DFT results

- MnCoLi2 (space group P4/mmm): DFT-PBEsol density 4.382 g/cm³, mean distance to the nearest neighbour 2.373 Å, lattice constant a 3.356 Å, lattice constant c 4.298 Å